According to r²SCAN, a Ga atom (bonded to 4 O; 3.71 Å from the defect) at an O vacancy (charge +2; the missing O was bonded to 1 In, 1 Ga and 1 Zn; nearest metals Ga at 2.1 Å, Zn at 2.1 Å, In at 2.5 Å, Ga at 3.0 Å and Zn at 3.4 Å) in am-InGaZnO₄ (remark: not checked against measurements; a learned potential made the glass; without the cell's charged background, about 0.2 eV higher per unit of positive charge; with the core hole its sign may differ) has an initial-state Ga 1s binding-energy shift (relative to its element's mean in the defect-free film) of -0.03 eV and an initial-state Ga 1s binding-energy shift (relative to the same atom without the defect) of 0.16 eV.